Task: estimate the r²SCAN+D3(BJ) result for Al2PbBr6 (R3).
Answer: calculated lowest direct bandgap 2.940 eV

Q: What does optB88-vdW give for Li6S2Se (I4/mmm)?
A: The average volume per atom is 16.7 A^3/atom.

Task: estimate the HSEsol result for Rh2PtNiAl4 (R-3m).
Answer: calculated energy gap 0.00 eV

Task: estimate the LDA (VWN) result for LuCuSi (P63mc) (+1% biaxial strain in the (0001) plane).
Answer: electronic DOS in a window of about ±0.2 eV centered on the Fermi energy 0.189 states/eV per atom